Computed values

Q: What does scalar-relativistic Hartree-Fock give for a single gas-phase pair of neutral Li and Ir atoms (lowest-energy state found, zero impact parameter, as a function of c.m. collision energy) (remark: not checked against measurements; lacks spin-orbit coupling, which matters here)?
A: The minimum interatomic separation R_min in a collision at 1 eV is 1.787 Å, the minimum interatomic separation R_min in a collision at 3 eV is 1.564 Å, the minimum interatomic separation R_min in a collision at 10 eV is 1.253 Å, the minimum interatomic separation R_min in a collision at 30 eV is 0.992 Å and the minimum interatomic separation R_min in a collision at 100 eV is 0.742 Å.

Task: estimate the ωB97M-V//ωB97X-D3(BJ) result for the gas-phase dissociation Si(SiCl3)Cl⁺ → Si(SiCl3)⁺ (rearranged) + Cl (remark: not checked against measurements).
Answer: reaction energy for dissociation at 0 K 3.03 eV